{"formula": "Ba₃Fe₂O₅Te", "sg": "P4/mmm, No. 123", "case": "N atom occupying an O lattice site (site 2 of 2), site fraction 1/15", "xc": "r2SCAN+rVV10", "remark": "not the ground state; doubtful: the cells may differ in a second way, such as a distortion that only some of them made, so their differences needn't come from the stated change", "density of states N(E) averaged over approximately EF ± 0.4 eV [states/eV per atom]": 0.268, "spin polarisation near the Fermi level [%]": -40.26}
{"formula": "Hf3ZnGa3", "sg": "C2/m", "xc": "PET-OMat-S (machine-learned potential)", "bulk modulus [GPa]": 117}
{"formula": "beryllium telluride (BeTe)", "sg": "F4̄3m, No. 216", "xc": "r2SCAN", "speed of sound (longitudinal, polycrystalline) [km s⁻¹]": 4.815, "transverse sound velocity vt of the polycrystalline aggregate [km s⁻¹]": 2.918, "elastic-constant Debye temperature TD [K]": 339.5}
{"formula": "PdAuCuSn₂ (112̄0)", "sg": "P3m1, No. 156", "case": "6.6 Å slab", "xc": "MACE-MPA-0 (machine-learned potential)", "surface energy σ [J m-2]": 0.63}